Calculated properties

AbC–BaaB-stacked antiparallel van der Waals heterobilayer of GaSe-type AlS on PtS$_{2}$, stacking listed bottom to top, anions in uppercase, layers strained to a common in-plane lattice constant
functional: HSE06-D3(BJ) on r2SCAN+rVV10 geometries
remark: not checked against measurements
out-of-plane potential difference (top minus bottom, in vacuum): 91.0 mV

diamond-cubic Ge (Fd$\bar{3}$m, cubic), As–vacancy pair (E center), at the measured lattice, charge -2, spin 1/2, about Cs symmetry, nucleus: Ge with 3 Ge at 2.48 to 2.53 Å, with the most spin, mean of 2 alike
functional: r2SCAN on HSE06 geometries
remark: probably depends on the cell's size; sensitive to the k-mesh
net spin within the atom's Voronoi cell: 0.150 electrons

the reaction HfHCp(NH)Cl* → HfH(NH)Cl* + (Cp)* on Hf/N-terminated HfN(100)
functional: harmonic transition-state theory on rev-vdW-DF2
remark: this method missed its lab check on barriers; a much lower path may exist
log10 of the forward rate coefficient in s⁻¹ at 200 °C: -3.2
log10 of the forward rate coefficient in s⁻¹ at 300 °C: -0.3
log10 of the forward rate coefficient in s⁻¹ at 400 °C: 1.7
log10 of the reverse rate constant in s⁻¹ at 300 °C, per site at unit coverages: 2.4

orthorhombic MoO$_{3}$, interstitial Ar atom
functional: hybrid DFT (HSE06)
remark: a lower state may be missing; the carriers may be the host's own; a less sure level; a charge may not be stable; this method missed its lab check on levels
300 K emission peak width (FWHM) for capture of a VBM hole by the -1 charge state: 0.67 eV

thermal ALD of molybdenum films on Mo(111) from MoCl$_{4}$, with B$_{2}$H$_{6}$ as the second reactant, doses: 10 Pa for 2 s then 100 Pa for 10 s, with 5 s purges
functional: a mean-field microkinetic model on RPBE//rev-vdW-DF2 (worse than guessing on published processes)
remark: this model missed its lab check; saturation is unsure, as dense layers rebuild the surface; self-limited growth, with solid MoB favoured
net growth per cycle (GPC) of Mo at 300 °C: 2.6 atoms/nm²

monoclinic Ga$_{2}$O$_{3}$, N substituting for O adjacent to Ge substituting for Ga, charge +1, spin 1/2, on the Ga site with 4 O at a mean 1.84 Å and the O site with 3 Ga at a mean 1.87 Å, about C1 symmetry, nucleus: O with 3 Ga at 1.84 to 1.94 Å, 2.93 Å from the atom with the most spin
functional: hybrid DFT (HSE06)
¹⁷O A-tensor eigenvalue of smallest magnitude: 0.37 MHz
intermediate-magnitude principal value of the ¹⁷O hyperfine tensor: 0.38 MHz
¹⁷O principal hyperfine coupling constant (largest in magnitude): -14.4 MHz
core spin-polarisation contribution to A$_{iso}$(¹⁷O): 3.95 MHz

gas-phase reaction Mo(MeCp)(CO)(NO) + Si(OH)3(Si(OH)3) → Mo(Si(OH)3)2(MeCp)(CO)(NO), second reactant: a molecular model of an oxygen vacancy, which is an Si-Si bond; surface modeled: silica
functional: ωB97X-D3(BJ)
remark: another of the model's groups binds in the highest saddle, which may lie too low
entropy of the singlet transition state relative to the separated reactants at 298 K and 1 bar: -232.8 J/(mol K)
ZPE correction to the singlet barrier height measured from the isolated reactants: 8.8 kJ/mol

polar orthorhombic (Pca21) Hf0.5Zr0.5O2 with Ba on 3.12% of the cation sites and compensating vacancies on 1.56% of the O sites, (001) film at +2% biaxial strain, one quasi-random Zr16Hf15BaO63 cell, uniform polarization reversal with the polar and spacer layers swapping roles
functional: HSE06 on r2SCAN+rVV10 geometries
remark: not checked against measurements; the path passes a structure below both polar states; may be too low, as this method's own top may lie elsewhere
ferroelectric switching barrier: 13.3 meV per formula unit

Ag/W(110) (single adatom, 1.5% biaxial compression)
functional: transition-state theory on RPBE with r2SCAN+rVV10's prefactor
remark: not checked against measurements
per-path rate constant for hopping in the lowest-barrier direction at 25 °C: 1.3e+09 s⁻¹
per-path rate constant for hopping in the lowest-barrier direction at 100 °C: 4.6e+09 s⁻¹
per-path rate constant for hopping in the lowest-barrier direction at 250 °C: 1.9e+10 s⁻¹

Pd(SO$_{4}$)(OH)(H$_{2}$O)$_{2}$⁻ (aq), square planar, singlet, ligand bound by 1 sulfuryl O; ligand, in any protonation state: sulfate
functional: B3LYP-D4/C-PCM with 12 explicit outer waters
average Pd–O(sulphuryl) bond distance: 2.038 Å
average Pd–O distance to the hydroxo ligands: 1.987 Å
average Pd–O$_{w}$ bond distance: 2.075 Å
number of hydrogen bonds accepted from the solute by outer-shell water molecules: 4
number of H-bonds accepted by the solute from the outer waters: 9

4H-SiC, Mg substituting for Si adjacent to As substituting for Si, 4H polytype, charge 0, spin 1/2, on the quasi-cubic site of Si and the quasi-cubic site of Si, about C1 symmetry, nucleus: C with 4 Si at 1.88 to 1.90 Å, 2.87 Å from the atom with the most spin, the lower in isotropic coupling's size of 2 such
functional: DD-PBE0 on HSE06 geometries
isotropic HFCC for ¹³C: 14.6 MHz
anisotropic ¹³C HFC A$_{aniso}$ (A∥ = A$_{iso}$ + 2A_aniso): 6.86 MHz
net spin within the atom's Voronoi cell: 0.062 electrons

uncovered (0001) face of cobalt, surface Co atom (bonded to 9 Co, and to O of the adsorbate; 0.1 Å above the adsorbate-free surface's top heavy atom; one of 3 alike) beside intact adsorbed OH, adsorption density 1.19 nm⁻²
functional: r2SCAN ΔSCF on r2SCAN+rVV10 geometries
remark: its calibration, in a metal, may not carry over; about the mean of a spin-split line
Co 2p3/2 core-level binding energy relative to E$_{F}$ (calibrated against one experimental peak): 778.32 eV